Simulation summary

We ran DFT (PBEsol) on Pt4NiCu5 (P4/mmm) and found that its calculated VBM–CBM gap is 0.00 eV.
We ran DFT (PBEsol) on tantalum vanadium oxide (TaVO<sub>4</sub>) (No. 26) and found that its calculated VBM–CBM gap is 0.00 eV.
We ran HSE06 hybrid DFT on iron antimonide (Fe<sub>2</sub>Sb<sub>3</sub>) (No. 167) ((0001) biaxial strain, ε = +1.5%) and found that its calculated VBM–CBM gap is 0.00 eV.
We ran DD-PBE0 on xenon difluoride (XeF<sub>2</sub>) (No. 139) (uniaxial [001] strain of +0.75%) and found that its calculated VBM–CBM gap is 7.25 eV.
We ran HSE06 hybrid DFT on TlSnSbBr<sub>6</sub> (No. 149) ((0001) biaxial strain, ε = -2.4%) and found that its calculated VBM–CBM gap is 2.68 eV.
We ran r2SCAN meta-GGA on ZnGa2SnO6 (R3) (+2% uniaxial strain along [11-20]) and found that its calculated VBM–CBM gap is 2.40 eV.
When Na5CuO2Te (P4/mmm) (+3.6% shear strain between [100] and [001]) is calculated with SCAN, the calculated VBM–CBM gap is 1.94 eV.
We ran HSEsol on ordered Mg<sub>0.2</sub>Cd<sub>0.8</sub>S<sub>0.6</sub>Te<sub>0.1</sub>Se<sub>0.3</sub> (No. 6) (under 4 GPa) and found that its calculated VBM–CBM gap is 1.71 eV.